Calculated properties

Formula & Case & Functional & Remark & Surface-normal component of the infrared intensity per cell [km/mol] \\
\hline
OH-terminated α-cristobalite SiO₂(101) with 4.9 single Si-OH groups per nm² & band of the Si-O stretch of O bonded to Hf and Si (mixed with the Hf-O stretch of O bonded to Hf and Si; one mode per cell) at the reacting site before the step O-HfCl3* + H2Se → O-HfCl2(SeH)* + HCl (earlier: HfCl4 binds at O-H and loses Cl as HCl), 1.6 nm² surface cell & HSE06-D3(BJ) & not checked against measurements & 350 \\